La₂NiCuGe₂ [#187], (11-20) slab, 8.3 Å film
functional: r²SCAN+rVV10
workfunction: 3.76 eV

anti-CdI2-type Ti₂O, N on the O site, 11.1% N
functional: PBEsol+DMFT
max. long-lived d moment (PM state): 0.072 μ_B
largest instantaneous d-shell moment m_inst: 1.577 μ_B

Mg₂Y₃In [#123], (110) slab, 5.3 Å film
functional: r²SCAN+D3(BJ)-ATM
workfunction: 3.67 eV

HfMoO₄ [#141], (110) slab, 5.3 Å film
functional: HISS
highest spin moment of any atom: 1.467 μ_B

Mg₅In [#155], (10-10) slab, 6.3 Å film
functional: DFT-HSE06
calculated E_g: 0.00 eV

YCu₂O₄ [#88]
functional: DFT-r2SCAN
DOS within ~0.4 eV of E_F: 0.235 states/eV per atom
spin polarization near the Fermi level: 86.73 %
highest spin moment of any atom: 0.322 μ_B

LaFeAl4 [Pmma], (001) surface, 13.8 Å film
functional: optPBE-vdW
remark: doubtful: it includes the strain energy of another functional's geometry
surface energy γ: 1.23 J m⁻²

ordered PtS₀.₇₅SeTe₀.₂₅ [#8], neutral antisite Se on the S sublattice (site 1 of 3), 24-atom cell
functional: SCAN0
remark: doubtful
calculated largest E_g near the Fermi energy: 0.906 eV
calculated HOMO-LUMO gap: 0.906 eV

TaNb4 [I4/m], (001) surface, 8.2 Å film
functional: DFT-PBEsol
surface energy γ: 2.64 J m⁻²

ordered In₀.₆Ga₀.₄Te [#12], neutral antisite Te on the Ga sublattice, 30-atom cell
functional: HISS
DOS within ~0.4 eV of E_F: 0.353 states/eV per atom

CoGe2, (100) film, about 7 Å thick, with Pt for the outermost Co
functional: DFT (LDA)
workfunction: 4.87 eV

α-SnO, Mn on the Sn site, 1 in 16
functional: rVV10
substitutional energy: 0.76 eV

NiSi2 [Fm-3m], Re substituting for Si, 1 in 32
functional: r²SCAN-L
remark: doubtful: it includes the strain energy of another functional's geometry
substitutional energy: 0.73 eV

Cs2NbSeCl5 [I4mm]
functional: GAM
remark: doubtful
hole conductivity effective mass (directional harmonic mean): 1.906 m₀

monoclinic WO3 [P21/c], Se substituting for W (site 2 of 2), 1 in 8
functional: DFT-PBEsol
remark: doubtful: the cell isn't fully relaxed
substitutional energy: 8.49 eV

Rb2RuCl4Br2 [I4/mmm], (100) surface, 7.1 Å film
functional: DFT-HSE06
highest spin moment of any atom: 1.547 μ_B

cinnabar HgTe
functional: PBEsol+SOC
calculated largest E_g near the Fermi energy: 0.680 eV
calculated HOMO-LUMO gap: 0.680 eV
observed: HgTe (F-43m): band gap = 0.0 eV (300 K)

Sr4Au2N [I4/mmm], (100) surface, 5.1 Å film
functional: DFT-HSE06
remark: doubtful: it includes the strain energy of another functional's geometry
surface energy γ: 0.46 J m⁻²

InSbTe₄ [#12], (100) slab, 11.1 Å film
functional: DFT-PBEsol
average nearest-neighbour interatomic distance: 2.945 angstrom
distance between the top and bottom atomic planes of the slab: 8.827 angstrom
shortest interatomic distance: 2.905 angstrom

Pd₅Ni₂ [#139], Al on the Ni site, 1 in 10
functional: DFT-PBEsol
DOS within ~0.4 eV of E_F: 1.555 states/eV per atom
spin polarization near the Fermi level: -24.35 %
net spin magnetic moment per cell: 10.15 μ_B
highest spin moment of any atom: 0.760 μ_B

Ba₂Pd₄SnSb₃ [#115]
functional: DFT-HSE06
DOS within ~0.4 eV of E_F: 0.429 states/eV per atom

Sc₃TiIr₄ [#123]
functional: PET-MAD-S 1.6 (machine-learned potential)
average volume per atom: 16.3 Å^3/atom

ordered Mg₀.₁₂₅Cd₀.₇₅Zn₀.₁₂₅Se [#119], neutral vacant Cd site, 32-atom cell, from the pure elements
functional: DFT-PBEsol
remark: doubtful
ΔE_f: 3.29 eV

SnZn₂Sb₂ [#108], (100) slab, 8.3 Å film
functional: DFT-HSE06
workfunction: 4.98 eV